monoclinic rubidium yttrium oxide Rb3YO3 in C2/m by an optimally tuned hybrid with spin-orbit coupling => calculated band gap 4.7 eV